Computed values

Within r²SCAN, an In atom (bonded to 5 O; 2.85 Å from the defect) at interstitial H (charge +1; as a hydroxyl; nearest metals Zn at 2.4 Å, In at 2.7 Å, In at 2.8 Å, In at 3.0 Å and In at 3.5 Å) in a-In-Zn-O (cation ratio In:Zn = 5:1) (remark: such values missed their lab check, which had only other elements; a learned potential made the glass; the sign means little, as η is near 1) is found to have a nuclear quadrupole interaction constant C_Q(¹¹⁵In) of -215 MHz and an EFG asymmetry parameter η of 0.99.

An In atom (with a share of the trapped electrons; neighbours O at 2.15, 2.21, 2.34 and 2.45 Å; nearest metal Ga at 3.07 Å; 3.48 Å from the defect) at an O vacancy holding one H (charge -1; as H on metal; the missing O was bonded to 2 In and 1 Ga; nearest metals Ga at 1.8 Å, In at 2.0 Å, In at 2.4 Å, In at 3.4 Å and In at 3.5 Å) in amorphous In-Ga oxide (In:Ga = 2:1) was studied in LAK on r2SCAN geometries (remark: such values missed their lab check, which had only other elements; a learned potential made the glass; it may ionize in a larger cell; metals trap two of the electrons, and in HSE06 such forms are almost never as stable as charge +1; includes a lasting rearrangement of the glass), where its nuclear quadrupole interaction constant C_Q(¹¹⁵In) equals 257 MHz and its EFG asymmetry parameter η equals 0.64.

Within LAK on r2SCAN geometries, an In atom (with a share of the trapped electrons; neighbours O at 2.11, 2.12, 2.18 and 2.28 Å; nearest metal Zn at 3.07 Å; 2.79 Å from the defect) at interstitial H (charge -1; as a hydroxyl; nearest metals Zn at 2.4 Å, Zn at 2.7 Å, Zn at 2.7 Å, In at 2.8 Å and In at 2.9 Å) in a-In-Zn-O (cation ratio In:Zn = 2:1) (remark: such values missed their lab check, which had only other elements; a learned potential made the glass; it may ionize in a larger cell; metals trap two of the electrons, and in HSE06 such forms are almost never as stable as charge +1; includes a lasting rearrangement of the glass) is found to have a nuclear quadrupole interaction constant C_Q(¹¹⁵In) of 184 MHz and an EFG asymmetry parameter η of 0.60.

Within HSE06 on r2SCAN geometries, an In atom (bonded to 5 O; 3.25 Å from the defect) at interstitial H (charge -1; as H on metal; nearest metals Zn at 1.7 Å, Zn at 1.8 Å, Ga at 3.1 Å, Zn at 3.1 Å and Ga at 3.2 Å) in amorphous In-Ga-Zn oxide (In:Ga:Zn = 3:2:1) (remark: such values missed their lab check, which had only other elements; a learned potential made the glass; usually not the lowest form at this charge; the sign means little, as η is near 1) is found to have a nuclear quadrupole interaction constant C_Q(¹¹⁵In) of 161 MHz.

An In atom (bonded to 5 O; 3.71 Å from the defect) at interstitial H (charge -1; as H on metal; nearest metals Zn at 1.7 Å, In at 1.9 Å, In at 3.1 Å, Zn at 3.2 Å and In at 3.2 Å) in amorphous indium gallium zinc oxide with an atomic ratio of In:Ga:Zn = 4:1:1 was studied in LAK on r2SCAN geometries (remark: such values missed their lab check, which had only other elements; a learned potential made the glass; usually not the lowest form at this charge), where its nuclear quadrupole interaction constant C_Q(¹¹⁵In) equals -229 MHz.

An In atom (bonded to 6 O at 2.15 to 2.26 Å) in a-In-Ga-O (cation ratio In:Ga = 3:1) (quenched, defect-free, sample ID 5) was studied in LAK on r2SCAN geometries (remark: such values missed their lab check, which had only other elements; a learned potential made the glass), where its nuclear quadrupole interaction constant C_Q(¹¹⁵In) equals 113 MHz.